crystal, symmetry, functional, dip position in the reflection spectrum [nm], reflectance at the dip [%]
Hf4CuAg, P4/mmm, r2SCAN, 580, 50
Sr2RhIrSi2, P-4m2, r²SCAN+rVV10, 410, 28
Hf8Rh3Ag, P4/mmm, r2SCAN, 670, 50
orthorhombic RuMgSi, "Pnma, no. 62", r2SCAN, 400, 41
monoclinic La4SiAs2Se, "P2/m, no. 10", r²SCAN+rVV10, 550, 29
monoclinic InSc6As2Te3, "C2/m, no. 12", r2SCAN, 560, 34
orthorhombic GaZn5, "Cmmm, no. 65", r2SCAN, 500, 77
antiperovskite SnY3C, -, r2SCAN, 420, 35
tetragonal GaRh2CaP, "I4mm, no. 107", r2SCAN, 430, 40
tetragonal Pt2Ca5Ge, "I4/mcm, no. 140", r2SCAN, 500, 44
tetragonal Mn2TiB2, "I4/mmm, no. 139", r2SCAN, 660, 54
trigonal Ga2CoSe4, "P-3m1, no. 164", r²SCAN+rVV10, 660, 25
CaScNi2P2, P-3m1, r2SCAN, 610, 39
tetragonal Ga4AgBa2Ge3, "P-4m2, no. 115", r2SCAN, 550, 53
cubic Ni4TiHf, "F-43m, no. 216", r2SCAN, 420, 52
tetragonal PtRuBa2P, "P4/nmm, no. 129", r²SCAN+rVV10, 650, 31
hexagonal Sn2CdMgK4, "P-6m2, no. 187", r2SCAN, 420, 46
Mg6GaSi2, Immm, r2SCAN, 520, 65
cubic Ni2MgSc, "Fm-3m, no. 225", r2SCAN, 530, 37
Mg4AgGa3, Pmma, r2SCAN, 440, 71
monoclinic La4SI5, "C2/m, no. 12", r²SCAN+rVV10, 430, 13
orthorhombic Al2In9Sr3, "Immm, no. 71", r2SCAN, 690, 64
orthorhombic IrAc4Br5, "Immm, no. 71", r²SCAN+rVV10, 530, 17
hexagonal Ga2Pd3Y, "P63/mmc, no. 194", r2SCAN, 410, 35